Computed values

optB86b-vdW on r²SCAN geometries predicts that a tin-on-carbon substitution (SnC) in W₂C (P3̄1m) (most favorable crystallographically distinct site, rich conditions limited only by the pure elements or spontaneous vacancies, no other intermetallics or compounds included) (remark: not checked against measurements) has a defect formation energy of dissolved Sn, W-rich chemical potentials, bulk Sn reference of 7.12 eV and a defect formation energy of dissolved Sn, C-rich chemical potentials, bulk Sn reference of 7.28 eV.
r2SCAN predicts that molybdenum interstitial in amorphous TeO₂ (+4 charge state, Fermi level at the middle of the gap, averaged over supercells using the most stable site in each) (remark: not checked against measurements; a learned potential made the glass) has an insertion energy relative to bulk Mo of -0.89 eV and a solution energy relative to a free molybdenum atom of -6.50 eV.
HSE06 on r²SCAN geometries gives interstitial Co in densified vitreous SiO₂ (+3 charge state, Fermi level at the middle of the gap, averaged over supercells using the most stable site in each) (remark: not checked against measurements; the glass is a bond-switching model; charge or spin leaves the guest in some cells; an electronic state is unsure) a solution energy relative to a free cobalt atom of 3.18 eV.
PBEsol on r²SCAN geometries gives interstitial iridium (Irᵢ) in Ti₅Si₃ (P6₃/mcm) (remark: not checked against measurements) a heat of solution of Ir from bulk iridium of 0.60 eV.
rev-vdW-DF2 on r²SCAN+rVV10 geometries predicts that one Ar atom in LaAlO₃ (amorphous) (deepest energy well in a single cell, centered 2.37 Å from the closest atom of the undisturbed matrix, with a closest contact of 2.74 Å between Ar and O) (remark: not checked against measurements; a learned potential made the glass) has an incorporation energy E_inc (free-gas reference, negative means bound) of 0.63 eV.
DD-PBE0 on r²SCAN geometries gives iridium interstitial in amorphous SrTiO₃ (+2 charge state, Fermi level at the middle of the gap, averaged over supercells using the most stable site in each) (remark: not checked against measurements; a learned potential made the glass) a solution energy relative to a free iridium atom of -4.46 eV.
r2SCAN predicts that an extra Ta atom in amorphous Ti35Al15N50 (relaxed from the largest voids, mean over sites) (remark: not checked against measurements; a learned potential made the glass; an estimate, as the glass settled further at some sites) has an insertion energy relative to bulk Ta of 0.38 eV.
HSE06 on r²SCAN geometries gives Ir interstitial in a-SiBCN with 8% H (+1 charge state, Fermi level at the middle of the gap, averaged over supercells using the most stable site in each) (remark: not checked against measurements; the glass is a bond-switching model; the guest binds to a flaw of the glass in some cells; an electronic state is unsure; the glass settled further in some cells) a solution energy relative to a free iridium atom of -6.56 eV.
optB86b-vdW on r²SCAN geometries predicts that a calcium-on-silicon substitution (CaSi) in TiSi₂ (Fddd) (rich limits from the elemental reference phases or the onset of spontaneous vacancy formation, neglecting secondary compound phases) (remark: not checked against measurements) has a defect formation energy of dissolved Ca, Ti-rich chemical potentials, bulk Ca reference of 1.92 eV and a defect formation energy of dissolved Ca, Si-rich chemical potentials, bulk Ca reference of 2.75 eV.
optB86b-vdW on r²SCAN geometries gives a sodium-on-vanadium substitution (Na_V) in VN (P6̄m2) (rich limits from the elemental reference phases or the onset of spontaneous vacancy formation, neglecting secondary compound phases) (remark: not checked against measurements; a structure wasn't relaxed in its final electronic state) a defect formation energy of dissolved Na, V-rich chemical potentials, bulk Na reference of 5.38 eV and a defect formation energy of dissolved Na, N-rich chemical potentials, bulk Na reference of 2.64 eV.
r²SCAN+rVV10 on r²SCAN geometries predicts that gallium interstitial in amorphous LaAlO₃ (+2 charge state, Fermi level at the middle of the gap, averaged over supercells using the most stable site in each) (remark: not checked against measurements; a learned potential made the glass; the glass settled further in some cells) has an insertion energy relative to bulk Ga of 0.80 eV and a solution energy relative to a free gallium atom of -2.23 eV.
r2SCAN predicts that the V_Ti–O complex in Ti₂CN (I4₁/amd) (O coordinated to 5 Ti, host C in off-lattice positions, vacancy formation energy included, O referenced to O₂ gas and removed Ti to elemental Ti) (remark: not checked against measurements) has an energy of solution ΔE_sol (ZPE not included) of 2.18 eV and an E_sol (with ZPE) of 2.20 eV.